We ran PBE on Sn incorporated on the Ga sublattice in gallium aluminum oxide (GaAlO3) (R-3, no. 148) (on 1 of 8 sublattice sites) (remark: doubtful) and found that its substitution energy E_sub is 3.1 eV.
When ordered In0.2Ga0.4Al0.4As (R3m, no. 160) is calculated with PBEsol (remark: doubtful: the gap is so narrow that the bands may be inverted), the average electron effective mass is 0.03 m0.